Within DFT (PBEsol), IrSbTe in #31 is found to have a frequency of the lowest Γ-point optical mode (negative values denote imaginary frequencies) of 86.84 1/cm.
Within PET-MAD-S 1.6 (machine-learned potential), HfTa$_{3}$Si$_{2}$Ge$_{2}$ in #6 is found to have a frequency of the lowest Γ-point optical mode (negative values denote imaginary frequencies) of 93.31 1/cm.
Ti$_{2}$Ru$_{4}$Ni$_{2}$B in #139 was studied in MACE-MPA-0 (machine-learned potential), where its frequency of the lowest Γ-point optical mode (negative values denote imaginary frequencies) equals 88.98 1/cm.
Within rVV10, C18H10F2N2O4 in P-1 is found to have a frequency of the lowest Γ-point optical mode (negative values denote imaginary frequencies) of 58.67 1/cm.
Within PET-OMat-S (machine-learned potential), VPt$_{5}$Ag$_{2}$ in #139 is found to have a frequency of the lowest Γ-point optical mode (negative values denote imaginary frequencies) of 77.59 1/cm.
C$_{4}$H$_{5}$AsO$_{4}$S in #2 was studied in rVV10, where its frequency of the lowest Γ-point optical mode (negative values denote imaginary frequencies) equals 34.61 1/cm.
KTlMnSnI$_{6}$ in #146 was studied in PET-OMat-S (machine-learned potential), where its frequency of the lowest Γ-point optical mode (negative values denote imaginary frequencies) equals 27.37 1/cm.
Within MACE-MPA-0 (machine-learned potential), CrPt$_{3}$ in #194 is found to have a frequency of the lowest Γ-point optical mode (negative values denote imaginary frequencies) of 53.68 1/cm.
Be2Hf in P6/mmm (+2.25% uniaxial strain along [11-20], other dimensions held) was studied in PET-MAD-S 1.6 (machine-learned potential), where its frequency of the lowest Γ-point optical mode (negative values denote imaginary frequencies) equals 373.9 1/cm.
TaPd$_{6}$Al in #123 was studied in PET-OMat-S (machine-learned potential), where its frequency of the lowest Γ-point optical mode (negative values denote imaginary frequencies) equals 99.50 1/cm.
RbMnBiCl$_{6}$ in #149 was studied in DFT (PBEsol), where its frequency of the lowest Γ-point optical mode (negative values denote imaginary frequencies) equals 30.75 1/cm.
Within SG4, Pd$_{3}$Si in #221 is found to have a frequency of the lowest Γ-point optical mode (negative values denote imaginary frequencies) of 54.97 1/cm.